{"compound": "RuO2 (ruthenium dioxide)", "space_group": "P42/mnm, no. 136", "system": "one S atom captured by the Ru monovacancy", "method": "r2SCAN+rVV10 on rescaled r2SCAN geometries", "remark": "not checked against measurements; run without spin, though r2SCAN would give the crystal moments", "log₁₀ cv for 50% S trapping at 100 °C (cv in vacancies per host atom)": -65.5, "log₁₀ cv for 50% S trapping at 400 °C (cv in vacancies per host atom)": -36.6, "log₁₀ cv for 50% S trapping at 800 °C (cv in vacancies per host atom)": -23.3}